harmonic transition-state theory on RPBE//rev-vdW-DF2 gives the reaction NH3* + F* → NH2* + HF* on Al-terminated RuAl(100) (remark: a lower minimum lies just before the saddle) a log10(k_f/s⁻¹) at 200 °C, per site at unit coverages of -5.1, a log10(k_f/s⁻¹) at 300 °C, per site at unit coverages of -2.1 and a log10(k_f/s⁻¹) at 400 °C, per site at unit coverages of 0.1.

RPBE gives interstitial O at the Σ3 (112)[1-10] symmetric tilt grain boundary in fluorite CoSi2 (0.96 solute atoms per nm²) (remark: not checked against measurements) a segregation energy from the same sort of site in bulk CoSi2 (negative if bound) at the most stable site of -1.29 eV.

PBE0-D3(BJ)/SMD//B3LYP-D4 predicts that the aqueous cleavage of the Si-Si bond of SiH(OH)-SiH2 in the ring SiH(OH)(SiH2)4 (a cluster model of amorphous silicon) by water (3 further explicit waters, in pure water, direct path with no adduct) (remark: this method missed its lab check) has a Gibbs free energy barrier at 25 °C (largest rise from the reactants or any preceding minimum) of 84.7 kJ/mol and a decadic logarithm of the Eyring–Polanyi rate per bond in s⁻¹ at 25 °C in neat water of -2.0.

ωB97M-V/SMD//B3LYP-D4 predicts that the aqueous oxidation of the Si-H bond of Si(OSiH3)(SiH3)(OH)-H (a cluster model of silicon with oxygen) by peracetic acid (3 further explicit waters, etchant at 1 mol/L, multistep oxidation) (remark: this method missed its lab check; the change with temperature is unreliable) has a Gibbs free energy barrier at 80 °C (largest rise from the reactants or any preceding minimum) of 107.9 kJ/mol and a base-10 logarithm of the per-bond Eyring rate in s⁻¹ at 80 °C and an etchant concentration of 1 mol L⁻¹ of -3.1.

RPBE//rev-vdW-DF2 gives the reaction CCHCHCHCC* → CCHCCHCC* + H* on Ru(10-15) (remark: the barrier may be far too high, as the path may not begin at the reactant's lowest pose) an energy barrier for the surface reaction from the adsorbed initial state of 1.71 eV.

DFT-HSE06 gives substitutional defect N_S in an unsupported 1T-ZrS2 sheet one monolayer thick (remark: depends on the cell's size; one charge is never the lowest in HSE06 (negative U); such values missed their lab check) a (+/0) CTL above the VBM of 0.54 eV, a (+/0) CTL below the CBM of 1.51 eV and a Fermi-level position of the +1/0 charge-state transition, with the vacuum level as zero of -6.57 eV.

HSE06 (relaxed in HSE06) gives an O vacancy occupied by two H in amorphous In-Ga-Zn oxide with In:Ga:Zn = 1:1:4 (mean over sites, Fermi level at the conduction band minimum, against ½O2 and ½H2) (remark: a learned potential made the glass; not checked against measurements) a formation energy in charge state +2 of 2.86 eV and a formation energy in charge state 0 of 3.63 eV.

DFT-r2SCAN gives the vacancy-boron pair (V_Be–B_Be) in wurtzite BeO in P6_3mc, no. 186 (charge +1, C1 symmetry, local vibrational mode: the only one, mainly a stretch of O-B) (remark: its lab check passed, but had no case like this; may lie within the host's longitudinal optical band) a harmonic vibrational frequency shift on substituting ¹⁰B for the defect's ¹¹B of 30.7 1/cm and a change in harmonic vibrational frequency on ¹⁸O labelling of one ¹⁶O lying 1.43 Å from the B of the defect of -10.2 1/cm.

B2GP-PLYP-D3(BJ)//ωB97X-D3(BJ) predicts that the electron-induced cleavage of a free BH2(NH2) molecule into neutral BH2, the NH2⁺ fragment ion and 2 outgoing electrons (remark: not checked against measurements) has a reaction threshold energy from thermochemistry at 0 K of 17.04 eV.

transition-state theory on optB88-vdW//r²SCAN+rVV10 predicts that bis(ethylbenzene)molybdenum adsorbed on a full inhibitor layer of butanethiol (bound by BuSH → C4H9S* + ½ H2; 5.9 per nm²), less one molecule per cell, on bare Mo(110) slab (1.54 nm² cell) (remark: not checked against measurements; a structure isn't fully relaxed; with estimated vibrations) has a log10[k_des,mol (s⁻¹)] at 150 °C of 9.5, a log10[k_des,mol (s⁻¹)] at 250 °C of 11.3 and a log10[k_des,mol (s⁻¹)] at 350 °C of 12.4.

HSE06-D3(BJ)//r²SCAN+rVV10 gives the reaction O-H* + AlMe2(OiPr) → O-AlMe2* + iPrOH (AlMe2(OiPr) = isopropoxodimethylaluminium) at a full inhibitor layer of aniline (bound by aniline + OH* → C6H6N* + H2O; 4.5 per nm²), less one molecule per cell, on OH-terminated amorphous Al2O3 (7.2 OH nm⁻²) (1.11 nm² cell) (remark: not checked against measurements; one patch of a glass that a learned potential made; the slab has a lower form) an E(adsorbed products) − E(separated reactants) of -0.88 eV and a reaction energy between isolated reactants and isolated products of 0.06 eV.

DD-PBE0 on HSE06 geometries gives Li on Zn's site next to a vacancy of O in InGaZnO4 in P2/m (Ga and Zn ordered in rows, charge 0, spin 1/2, on the O site with 3 In and 1 Zn at a mean 2.12 Å, about Cs symmetry, nucleus: In with 6 O at 2.14 to 2.21 Å, 5.79 Å from the atom with the most spin) (remark: this charge is never the stable one) a ¹¹⁵In nuclear quadrupole coupling constant of 151 MHz and a net unpaired spin inside the atomic Voronoi polyhedron of 0.002 electrons.